Relaxed structures from a DFT study of Ru substituting for Si at the coincidence interface of C54 TiSi2(001) with Ti-terminated TiN(111)

They can include metastable forms and reference structures, such as a clean host or a free molecule. Learned potentials proposed many of the starting structures, and made any amorphous part.

A periodic cell (N57RuSi83Ti118), relaxed in r2SCAN with the first 59 atoms held:
259
Lattice="11.873 4.1324 0 2.3153 12.3972 0 -0.4881 -0.3071 22.7451" pbc="T T T"
N 1.489 0.721 18.71
N 5.993 2.881 18.668
N 3.136 3.07 18.7
N 7.623 5.269 18.695
N 4.684 5.479 18.718
N 9.222 7.666 18.739
N 3.45 8.088 18.72
N 10.833 10.036 18.676
N 7.937 10.29 18.726
N 2.166 10.709 18.737
N 12.441 12.46 18.709
N 9.554 12.662 18.678
N 6.671 12.865 18.701
N 11.152 15.067 18.676
N 10.489 5.062 18.759
N 1.853 5.725 18.753
N 12.097 7.457 18.769
N 6.315 7.886 18.763
N 5.061 10.464 18.775
Ti 6.109 4.567 19.762
Ti 10.93 11.698 19.77
Ti 0.026 -0.016 19.913
Ti 4.564 2.109 19.883
Ti 1.655 2.391 19.912
Ti 8.968 4.285 19.94
Ti 7.717 6.919 19.888
Ti 4.81 7.104 19.927
Ti 12.232 9.164 19.925
Ti 9.324 9.356 19.869
Ti 3.497 9.743 19.923
Ti 8.077 11.992 19.931
Ti 5.141 12.143 19.874
Ti 12.467 14.15 19.894
Ti 9.672 14.332 19.906
Ti 3.227 4.673 19.955
Ti 10.572 6.721 20.025
Ti 1.941 7.447 19.95
Ti 6.492 9.552 20.028
Si 1.203 1.204 22.134
Si 3.486 2.709 22.093
Si 8.522 5.519 22.101
Si 6.182 6.657 22.086
Si 1.659 9.376 22.079
Si 10.833 9.557 22.088
Si 8.543 10.79 22.101
Si 3.856 11.013 22.117
Si 8.488 13.602 22.071
Si 10.798 15.091 22.109
Si 3.765 5.577 22.229
Si 1.316 6.602 22.236
Ti 6.071 3.892 22.257
Ti 1.279 3.96 22.319
Ti 10.782 3.991 22.339
Ti 3.899 8.213 22.34
Ti 8.494 8.15 22.325
Ti 6.212 12.269 22.303
Ti 10.915 12.4 22.256
Si 10.831 6.714 22.496
Si 6.184 9.599 22.482
Ti 5.43 2.254 1.524
Ti 12.562 14.652 1.527
Si 3.086 3.664 1.625
Si 7.868 3.654 1.585
Si 5.372 4.997 1.603
Ti 7.81 6.377 1.618
Si 3.04 9.104 1.636
Ti 10.189 10.513 1.602
Si 3.071 11.894 1.625
Si 7.853 11.866 1.644
Si 12.615 11.913 1.583
Si 5.355 13.264 1.596
Si 10.119 13.251 1.582
Ti 0.714 2.226 1.723
Si 10.137 5.028 1.697
Ti 3.054 6.38 1.676
Si 5.49 7.761 1.698
Si 10.178 7.769 1.73
Si 7.811 9.11 1.713
Si 12.51 9.114 1.688
Ti 5.398 10.534 1.7
Si 5.504 3.625 3.739
Si 10.252 11.931 3.743
Si 7.751 13.268 3.722
Si 12.498 13.274 3.717
Ti 10.159 14.65 3.739
Si 0.661 0.827 3.832
Ti 3.082 2.246 3.751
Si 10.259 3.629 3.772
Si 0.737 3.652 3.816
Si 3.054 4.985 3.78
Si 7.794 4.964 3.784
Ti 5.462 6.348 3.792
Si 7.87 7.744 3.81
Si 3.11 7.763 3.779
Si 5.426 9.111 3.8
Si 10.186 9.139 3.8
Ti 3.053 10.512 3.786
Ti 7.835 10.516 3.793
Ti 12.569 10.548 3.753
Si 5.469 11.931 3.789
Ti 10.214 6.371 3.851
Si 4.339 1.59 5.855
Si 1.86 2.856 5.908
Si 6.631 2.938 5.92
Ti 4.275 4.304 5.908
Ti 9.045 4.321 5.947
Si 1.861 5.66 5.852
Si 6.709 5.677 5.944
Si 4.25 7.056 5.892
Ti 6.639 8.411 5.916
Ti 1.884 8.498 5.85
Si 4.3 9.84 5.9
Si 9.048 9.811 5.898
Si 11.343 11.147 5.944
Si 6.608 11.165 5.886
Ti 4.252 12.559 5.928
Ti 9.003 12.587 5.853
Si 11.419 13.999 5.863
Si 11.468 5.712 5.995
Si 8.974 7.039 5.974
Ti 11.398 8.459 5.963
Si 13.706 15.344 5.958
Si 2.041 7.063 7.83
Si 9.202 11.127 7.935
Ti 6.64 12.581 7.949
Ti 1.981 4.216 7.997
Ti 4.288 8.436 8.004
Si 6.712 9.829 7.997
Ti 11.421 12.665 8.05
Si 9.052 13.915 7.999
Si 2.007 1.499 8.093
Si 4.268 2.901 8.053
Si 4.281 5.72 8.062
Si 9.079 5.705 8.124
Si 6.567 7.032 8.076
Ti 9.042 8.449 8.102
Si 1.99 9.812 8.08
Si 4.259 11.142 8.053
Si 11.325 15.334 8.1
Ti 6.624 4.299 8.167
Ti 11.462 4.297 8.183
Si 11.366 7.213 8.178
Ru 11.836 10.148 8.345
Si 7.919 11.853 9.876
Ti 2.675 6.155 10.04
Ti 5.596 2.226 10.09
Si 0.651 4.479 10.131
Ti 5.564 10.525 10.108
Ti 0.647 1.924 10.165
Ti 7.685 6.163 10.18
Si 5.568 7.914 10.201
Si 3.03 8.795 10.229
Ti 10.252 10.38 10.154
Ti 12.599 14.66 10.162
Si 2.976 3.372 10.334
Si 7.896 3.506 10.332
Si 3.288 11.62 10.338
Si 5.714 13.199 10.288
Si 10.12 5.005 10.372
Si 5.046 5.203 10.375
Si 9.955 7.712 10.358
Si 7.844 9.062 10.366
Si 12.403 11.948 10.37
Si 10.111 13.075 10.361
Ti 8.076 11.952 12.385
Ti -0.091 0.017 12.543
Ti 4.425 2.162 12.501
Ti 8.973 4.319 12.546
Ti 6.181 4.517 12.525
Ti 3.272 4.795 12.492
Ti 10.582 6.657 12.521
Ti 4.834 7.096 12.467
Ti 1.968 7.437 12.491
Ti 12.188 9.146 12.52
Ti 6.426 9.507 12.529
Ti 3.541 9.849 12.475
Ti 5.108 12.137 12.507
Ti 9.68 14.37 12.499
Ti 1.622 2.409 12.58
Ti 7.738 6.976 12.64
Ti 9.341 9.303 12.595
Ti 10.943 11.748 12.563
Ti 12.543 14.105 12.692
N 2.971 1.417 13.71
N 4.61 3.828 13.69
N 1.725 4.076 13.681
N 6.217 6.212 13.71
N 3.33 6.451 13.706
N 10.721 8.367 13.723
N 4.931 8.809 13.679
N 2.093 9.053 13.728
N 12.344 10.799 13.708
N 9.428 11.004 13.699
N 6.558 11.213 13.66
N 3.643 11.459 13.734
N 8.159 13.605 13.67
N 0.11 1.661 13.752
N 7.494 3.597 13.759
N 9.102 6 13.757
N 7.826 8.626 13.765
N 11.032 13.396 13.751
N 12.665 15.787 13.772
Ti 1.485 0.709 14.945
Ti 5.968 2.878 14.908
Ti 3.093 3.106 14.939
Ti 4.728 5.493 14.922
Ti 1.84 5.707 14.922
Ti 3.449 8.114 14.932
Ti 10.834 10.059 14.931
Ti 7.929 10.282 14.931
Ti 5.058 10.487 14.919
Ti 9.547 12.665 14.915
Ti 6.663 12.871 14.9
Ti 10.475 5.056 14.969
Ti 7.593 5.276 14.954
Ti 12.092 7.461 14.951
Ti 9.221 7.683 14.982
Ti 6.322 7.885 14.96
Ti 2.193 10.713 14.971
Ti 12.449 12.442 14.96
Ti 11.162 15.061 14.977
N -0.012 -0.009 16.241
N 4.479 2.145 16.191
N 1.604 2.379 16.227
N 8.985 4.341 16.232
N 6.09 4.548 16.2
N 3.215 4.771 16.208
N 10.605 6.724 16.24
N 7.716 6.945 16.233
N 4.827 7.159 16.218
N 1.96 7.378 16.218
N 12.218 9.12 16.218
N 9.324 9.332 16.224
N 6.439 9.546 16.226
N 3.573 9.764 16.23
N 10.934 11.723 16.206
N 8.044 11.941 16.201
N 5.181 12.152 16.21
N 12.563 14.122 16.233
N 9.662 14.327 16.204
Ti 2.984 1.428 17.486
Ti 0.115 1.66 17.528
Ti 7.485 3.608 17.465
Ti 4.589 3.825 17.466
Ti 1.725 4.047 17.517
Ti 9.102 5.998 17.52
Ti 6.204 6.221 17.485
Ti 3.339 6.426 17.501
Ti 10.725 8.387 17.514
Ti 7.815 8.603 17.525
Ti 4.95 8.83 17.53
Ti 2.058 9.043 17.503
Ti 12.334 10.78 17.476
Ti 9.436 10.984 17.463
Ti 6.558 11.205 17.508
Ti 3.683 11.435 17.495
Ti 11.057 13.394 17.476
Ti 8.181 13.604 17.469
Ti 12.683 15.79 17.524

A slab (N57RuSi83Ti118, net moment 9.8 μB), relaxed in r2SCAN with the first 59 atoms held:
259
Lattice="11.873 4.1324 0 2.3153 12.3972 0 0 0 33.44" pbc="T T F"
N 5.993 2.881 12.629
N 10.833 10.036 12.637
N 9.554 12.662 12.638
N 11.152 15.067 12.637
N 1.489 0.721 12.671
N 3.136 3.07 12.661
N 10.489 5.062 12.72
N 7.623 5.269 12.656
N 4.684 5.479 12.679
N 1.853 5.725 12.714
N 12.097 7.457 12.729
N 9.222 7.666 12.7
N 6.315 7.886 12.724
N 3.45 8.088 12.681
N 7.937 10.29 12.687
N 5.061 10.464 12.736
N 2.166 10.709 12.698
N 12.441 12.46 12.67
N 6.671 12.865 12.661
Ti 6.109 4.567 13.722
Ti 10.93 11.698 13.731
Ti 4.564 2.109 13.843
Ti 7.717 6.919 13.849
Ti 9.324 9.356 13.83
Ti 5.141 12.143 13.834
Ti 1.655 2.391 13.873
Ti 8.968 4.285 13.901
Ti 3.227 4.673 13.916
Ti 4.81 7.104 13.888
Ti 1.941 7.447 13.91
Ti 12.232 9.164 13.885
Ti 3.497 9.743 13.884
Ti 8.077 11.992 13.892
Ti 2.341 12.381 13.874
Ti 12.467 14.15 13.855
Ti 9.672 14.332 13.866
Ti 10.572 6.721 13.986
Ti 6.492 9.552 13.988
Si 6.182 6.657 16.047
Si 10.833 9.557 16.049
Si 13.532 13.508 16.039
Si 8.488 13.602 16.032
Si 1.203 1.204 16.094
Si 3.486 2.709 16.054
Si 8.522 5.519 16.061
Si 8.543 10.79 16.062
Si 3.856 11.013 16.078
Si 10.798 15.091 16.07
Ti 6.071 3.892 16.218
Si 3.765 5.577 16.19
Si 1.316 6.602 16.196
Ti 10.915 12.4 16.217
Ti 1.279 3.96 16.28
Ti 10.782 3.991 16.3
Ti 3.899 8.213 16.301
Ti 8.494 8.15 16.286
Ti 6.212 12.269 16.264
Si 6.184 9.599 16.443
Si 10.831 6.714 16.457
Ti 4.488 2.155 6.504
Ti 1.608 2.373 6.511
Ti 8.991 4.333 6.506
Ti 6.106 4.551 6.503
Ti 3.222 4.767 6.507
Ti 10.603 6.722 6.513
Ti 7.722 6.941 6.51
Ti 4.84 7.161 6.512
Ti 1.958 7.377 6.51
Ti 12.215 9.114 6.511
Ti 9.335 9.328 6.511
Ti 6.455 9.548 6.514
Ti 3.575 9.77 6.515
Ti 10.95 11.723 6.502
Ti 8.069 11.938 6.505
Ti 5.189 12.158 6.512
Ti 2.312 12.379 6.511
Ti 12.569 14.119 6.505
Ti 9.687 14.336 6.499
N 2.988 1.429 7.669
N 7.487 3.607 7.662
N 4.602 3.824 7.663
N 1.723 4.041 7.671
N 11.983 5.781 7.675
N 9.105 5.998 7.674
N 6.219 6.217 7.67
N 3.337 6.436 7.67
N 10.717 8.386 7.674
N 7.835 8.603 7.674
N 4.955 8.823 7.676
N 2.077 9.044 7.672
N 12.332 10.782 7.669
N 9.449 10.995 7.667
N 6.569 11.213 7.671
N 3.691 11.435 7.677
N 11.066 13.393 7.661
N 8.183 13.608 7.662
N 12.685 15.787 7.67
Ti 1.488 0.704 8.904
Ti 5.984 2.88 8.884
Ti 3.102 3.097 8.897
Ti 10.485 5.057 8.91
Ti 7.602 5.276 8.893
Ti 4.717 5.49 8.892
Ti 1.841 5.707 8.904
Ti 12.099 7.447 8.909
Ti 9.216 7.665 8.908
Ti 6.334 7.882 8.91
Ti 3.455 8.1 8.91
Ti 10.832 10.054 8.895
Ti 7.947 10.27 8.903
Ti 5.069 10.488 8.909
Ti 2.19 10.711 8.903
Ti 12.447 12.45 8.89
Ti 9.564 12.664 8.885
Ti 6.682 12.879 8.895
Ti 11.183 15.062 8.893
N 4.486 2.15 10.164
N 1.604 2.374 10.188
N 8.989 4.336 10.173
N 6.1 4.553 10.16
N 3.214 4.766 10.177
N 10.604 6.72 10.19
N 7.723 6.94 10.186
N 4.831 7.16 10.185
N 1.955 7.378 10.178
N 12.216 9.111 10.184
N 9.33 9.321 10.183
N 6.448 9.542 10.194
N 3.571 9.765 10.191
N 10.947 11.72 10.165
N 8.058 11.936 10.171
N 5.184 12.152 10.183
N 12.565 14.125 10.172
N 9.678 14.332 10.156
N 14.18 16.515 10.19
Ti 7.493 3.609 11.426
Ti 4.593 3.826 11.432
Ti 6.208 6.224 11.443
Ti 12.336 10.777 11.444
Ti 9.438 10.984 11.431
Ti 11.062 13.397 11.428
Ti 8.186 13.605 11.437
Ti 2.983 1.427 11.451
Ti 1.724 4.044 11.482
Ti 11.985 5.787 11.489
Ti 9.107 5.997 11.475
Ti 3.337 6.426 11.472
Ti 10.723 8.378 11.472
Ti 7.82 8.6 11.484
Ti 4.952 8.828 11.498
Ti 2.057 9.044 11.457
Ti 6.563 11.204 11.478
Ti 3.681 11.436 11.461
Ti 12.684 15.79 11.473
Ti 4.929 1.939 18.235
Ti 12.069 14.343 18.235
Si 7.367 3.341 18.292
Si 2.591 3.351 18.339
Si 4.873 4.687 18.306
Ti 7.311 6.074 18.317
Si 2.54 8.797 18.338
Ti 9.694 10.206 18.313
Si 2.58 11.593 18.33
Si 12.12 11.602 18.307
Si 9.619 12.946 18.289
Si 4.853 12.961 18.309
Si 9.639 4.723 18.384
Ti 2.558 6.073 18.387
Ti 12.091 6.054 18.427
Si 4.995 7.458 18.403
Si 9.686 7.469 18.431
Si 7.315 8.811 18.423
Si 12.01 8.814 18.397
Ti 4.902 10.231 18.41
Si 7.356 11.558 18.36
Si 4.989 3.318 20.433
Si 7.238 12.959 20.442
Si 12.004 12.967 20.435
Ti 9.653 14.339 20.444
Si 0.158 0.525 20.528
Ti 2.566 1.945 20.488
Si 2.532 4.682 20.494
Si 7.274 4.663 20.461
Ti 4.939 6.051 20.495
Ti 9.694 6.064 20.534
Si 7.343 7.443 20.506
Si 2.591 7.468 20.49
Si 12.092 7.479 20.517
Si 4.904 8.808 20.505
Si 9.66 8.837 20.508
Ti 2.55 10.204 20.488
Ti 7.303 10.216 20.519
Ti 12.063 10.234 20.491
Si 4.956 11.63 20.512
Si 9.722 11.621 20.456
Si 12.071 15.717 20.451
Si 1.347 2.627 22.637
Si 6.11 2.622 22.576
Ti 3.767 4.003 22.597
Ti 8.522 3.998 22.586
Si 1.405 5.386 22.614
Si 6.174 5.385 22.609
Si 8.472 6.742 22.63
Si 3.716 6.766 22.603
Ti 6.129 8.143 22.62
Ti 10.863 8.14 22.641
Si 3.769 9.528 22.616
Si 8.529 9.53 22.612
Si 6.061 10.88 22.636
Si 10.825 10.901 22.604
Ti 3.72 12.278 22.639
Ti 8.473 12.28 22.585
Ti 13.231 12.285 22.592
Si 6.126 13.65 22.599
Si 10.887 13.66 22.577
Si 13.186 15.029 22.614
Si 10.934 5.407 22.666
Si 3.744 2.618 24.717
Si 8.488 5.346 24.721
Si 3.771 5.405 24.72
Si 6.091 6.745 24.73
Si 1.366 6.762 24.718
Si 10.927 9.574 24.744
Si 3.732 10.872 24.747
Si 8.463 10.892 24.717
Si 8.492 13.672 24.71
Si 13.257 13.655 24.723
Si 10.806 14.998 24.713
Si 1.395 1.269 24.767
Ti 1.379 4.027 24.808
Ti 6.125 3.986 24.772
Ti 10.888 3.994 24.826
Si 10.811 6.825 24.849
Ti 3.757 8.142 24.773
Ti 8.507 8.145 24.784
Si 6.186 9.501 24.792
Ti 6.087 12.276 24.791
Ti 10.865 12.299 24.771
Ti 4.964 1.955 26.845
Si 2.707 3.25 26.838
Si 7.554 3.352 26.84
Si 4.818 4.756 26.833
Ti 2.551 6.055 26.847
Si 7.407 11.528 26.83
Si 12.159 11.475 26.836
Si 9.526 13.053 26.832
Ti 12.047 14.33 26.827
Si 9.634 5.056 26.855
Ti 7.282 6.062 26.858
Ti 12.039 6.09 26.867
Si 5.058 7.454 26.851
Si 11.731 8.699 26.887
Si 2.42 8.821 26.859
Ti 4.963 10.182 26.853
Ti 9.679 10.265 26.862
Si 2.701 11.473 26.875
Si 4.769 13.011 26.889
Ru 9.511 7.557 26.986
Si 7.326 8.809 27.029

A slab (N57RuSi83Ti118, net moment 9.8 μB), relaxed in r2SCAN with the first 59 atoms held:
259
Lattice="11.873 4.1324 0 2.3153 12.3972 0 0 0 33.44" pbc="T T F"
N 5.993 2.881 12.629
N 10.833 10.036 12.637
N 9.554 12.662 12.638
N 11.152 15.067 12.637
N 1.489 0.721 12.671
N 3.136 3.07 12.661
N 10.489 5.062 12.72
N 7.623 5.269 12.656
N 4.684 5.479 12.679
N 1.853 5.725 12.714
N 12.097 7.457 12.729
N 9.222 7.666 12.7
N 6.315 7.886 12.724
N 3.45 8.088 12.681
N 7.937 10.29 12.687
N 5.061 10.464 12.736
N 2.166 10.709 12.698
N 12.441 12.46 12.67
N 6.671 12.865 12.661
Ti 6.109 4.567 13.722
Ti 10.93 11.698 13.731
Ti 4.564 2.109 13.843
Ti 7.717 6.919 13.849
Ti 9.324 9.356 13.83
Ti 5.141 12.143 13.834
Ti 1.655 2.391 13.873
Ti 8.968 4.285 13.901
Ti 3.227 4.673 13.916
Ti 4.81 7.104 13.888
Ti 1.941 7.447 13.91
Ti 12.232 9.164 13.885
Ti 3.497 9.743 13.884
Ti 8.077 11.992 13.892
Ti 2.341 12.381 13.874
Ti 12.467 14.15 13.855
Ti 9.672 14.332 13.866
Ti 10.572 6.721 13.986
Ti 6.492 9.552 13.988
Si 6.182 6.657 16.047
Si 10.833 9.557 16.049
Si 13.532 13.508 16.039
Si 8.488 13.602 16.032
Si 1.203 1.204 16.094
Si 3.486 2.709 16.054
Si 8.522 5.519 16.061
Si 8.543 10.79 16.062
Si 3.856 11.013 16.078
Si 10.798 15.091 16.07
Ti 6.071 3.892 16.218
Si 3.765 5.577 16.19
Si 1.316 6.602 16.196
Ti 10.915 12.4 16.217
Ti 1.279 3.96 16.28
Ti 10.782 3.991 16.3
Ti 3.899 8.213 16.301
Ti 8.494 8.15 16.286
Ti 6.212 12.269 16.264
Si 6.184 9.599 16.443
Si 10.831 6.714 16.457
Ti 4.488 2.155 6.504
Ti 1.608 2.373 6.511
Ti 8.991 4.333 6.507
Ti 6.106 4.551 6.503
Ti 3.222 4.767 6.507
Ti 10.603 6.722 6.513
Ti 7.722 6.941 6.51
Ti 4.84 7.161 6.512
Ti 1.958 7.377 6.51
Ti 12.215 9.114 6.511
Ti 9.335 9.328 6.511
Ti 6.455 9.548 6.514
Ti 3.575 9.77 6.515
Ti 10.951 11.723 6.502
Ti 8.069 11.939 6.505
Ti 5.189 12.158 6.512
Ti 2.312 12.38 6.511
Ti 12.569 14.12 6.505
Ti 9.687 14.336 6.499
N 2.988 1.429 7.669
N 7.487 3.607 7.662
N 4.602 3.824 7.663
N 1.723 4.041 7.671
N 11.983 5.781 7.675
N 9.105 5.998 7.674
N 6.219 6.217 7.67
N 3.337 6.436 7.67
N 10.717 8.386 7.674
N 7.835 8.604 7.674
N 4.955 8.823 7.676
N 2.077 9.044 7.673
N 12.332 10.782 7.669
N 9.449 10.995 7.667
N 6.569 11.213 7.671
N 3.691 11.435 7.677
N 11.066 13.393 7.662
N 8.183 13.608 7.662
N 12.685 15.787 7.67
Ti 1.488 0.704 8.904
Ti 5.984 2.88 8.884
Ti 3.102 3.097 8.897
Ti 10.485 5.057 8.91
Ti 7.602 5.276 8.893
Ti 4.717 5.49 8.892
Ti 1.841 5.707 8.904
Ti 12.099 7.447 8.909
Ti 9.216 7.665 8.908
Ti 6.334 7.882 8.91
Ti 3.455 8.1 8.91
Ti 10.832 10.054 8.895
Ti 7.947 10.27 8.903
Ti 5.069 10.488 8.909
Ti 2.19 10.711 8.903
Ti 12.447 12.45 8.89
Ti 9.565 12.664 8.885
Ti 6.682 12.879 8.895
Ti 11.183 15.062 8.893
N 4.486 2.15 10.164
N 1.604 2.374 10.188
N 8.989 4.336 10.173
N 6.1 4.553 10.16
N 3.214 4.766 10.177
N 10.604 6.72 10.19
N 7.723 6.94 10.186
N 4.831 7.161 10.185
N 1.955 7.378 10.178
N 12.216 9.111 10.184
N 9.33 9.321 10.183
N 6.448 9.542 10.194
N 3.571 9.765 10.191
N 10.947 11.72 10.165
N 8.058 11.936 10.171
N 5.184 12.152 10.183
N 12.565 14.125 10.173
N 9.678 14.332 10.156
N 14.18 16.515 10.19
Ti 7.493 3.609 11.425
Ti 4.593 3.826 11.432
Ti 6.208 6.224 11.443
Ti 12.336 10.777 11.444
Ti 9.438 10.984 11.431
Ti 11.062 13.397 11.428
Ti 8.186 13.605 11.437
Ti 2.983 1.427 11.451
Ti 1.724 4.044 11.482
Ti 11.985 5.787 11.489
Ti 9.107 5.997 11.475
Ti 3.337 6.426 11.472
Ti 10.722 8.378 11.473
Ti 7.82 8.6 11.484
Ti 4.952 8.829 11.498
Ti 2.057 9.044 11.457
Ti 6.563 11.204 11.478
Ti 3.681 11.436 11.461
Ti 12.684 15.79 11.473
Ti 4.931 1.941 18.236
Ti 12.069 14.345 18.237
Si 7.369 3.349 18.295
Si 2.592 3.354 18.337
Si 4.873 4.688 18.311
Ti 7.312 6.075 18.321
Si 2.54 8.794 18.34
Ti 9.692 10.208 18.312
Si 2.579 11.588 18.325
Si 12.118 11.602 18.306
Si 4.856 12.96 18.305
Si 9.621 12.951 18.287
Si 9.638 4.724 18.387
Ti 2.557 6.073 18.388
Ti 12.093 6.055 18.424
Si 4.995 7.454 18.406
Si 9.686 7.469 18.431
Si 7.313 8.811 18.424
Si 12.008 8.815 18.39
Ti 4.902 10.227 18.408
Si 7.356 11.558 18.361
Si 4.998 3.32 20.438
Si 9.723 11.624 20.448
Si 7.245 12.96 20.441
Si 12.006 12.966 20.433
Ti 9.653 14.344 20.444
Si 0.162 0.519 20.512
Ti 2.573 1.943 20.478
Si 2.533 4.68 20.497
Si 7.265 4.671 20.481
Ti 4.941 6.049 20.506
Ti 9.683 6.069 20.537
Si 7.34 7.449 20.517
Si 2.599 7.467 20.495
Si 12.091 7.477 20.509
Si 4.909 8.804 20.505
Si 9.657 8.842 20.507
Ti 2.547 10.203 20.484
Ti 7.31 10.219 20.519
Ti 12.069 10.229 20.485
Si 4.958 11.629 20.501
Si 12.065 15.719 20.458
Si 1.359 2.628 22.618
Si 6.117 2.621 22.605
Ti 3.772 3.994 22.595
Ti 8.525 4.017 22.605
Si 1.408 5.391 22.626
Si 6.176 5.404 22.649
Si 10.935 5.386 22.63
Si 3.713 6.742 22.61
Ti 6.109 8.136 22.642
Ti 10.87 8.14 22.625
Si 3.771 9.529 22.6
Si 8.518 9.515 22.635
Si 6.068 10.899 22.622
Si 10.825 10.89 22.576
Ti 3.724 12.28 22.624
Ti 8.484 12.281 22.585
Ti 13.229 12.282 22.596
Si 6.139 13.658 22.591
Si 10.885 13.673 22.562
Si 13.189 15.019 22.617
Si 8.455 6.761 22.652
Si 1.423 1.277 24.742
Si 3.751 2.598 24.723
Si 3.72 5.354 24.718
Si 10.863 6.749 24.745
Si 1.313 6.771 24.738
Si 10.881 9.558 24.728
Si 3.714 10.878 24.726
Si 8.48 10.893 24.729
Ti 10.878 12.283 24.703
Si 8.532 13.642 24.732
Si 10.851 15.002 24.715
Ti 1.37 3.994 24.804
Ti 6.127 3.994 24.824
Ti 10.895 4.006 24.798
Si 8.511 5.39 24.759
Si 6.048 6.826 24.845
Ti 3.743 8.14 24.773
Ti 8.496 8.152 24.821
Si 6.178 9.57 24.752
Ti 6.116 12.301 24.779
Si 13.3 13.637 24.767
Ti 5.022 1.925 26.83
Si 7.509 3.191 26.848
Si 11.91 8.91 26.839
Si 2.67 11.52 26.836
Si 7.422 11.534 26.843
Ti 12.092 14.329 26.843
Si 2.859 3.359 26.853
Si 9.552 4.742 26.886
Si 4.859 5.076 26.859
Ti 2.502 6.083 26.852
Ti 7.268 6.081 26.859
Ti 12.087 6.088 26.865
Si 9.818 7.367 26.86
Si 6.971 8.691 26.891
Ti 9.645 10.174 26.87
Ti 4.935 10.268 26.869
Si 12.052 11.63 26.87
Si 9.688 12.892 26.882
Si 4.786 13.053 26.857
Ru 4.741 7.564 26.981
Si 2.57 8.834 27.006
